Calculations on a (11-20)-oriented HfLiGa surface [P-6m2, hexagonal] (6.6 Å thick layer) with DFT-PBE yield a density of states within about 0.2 eV of the Fermi level of 1.150 states/eV per atom.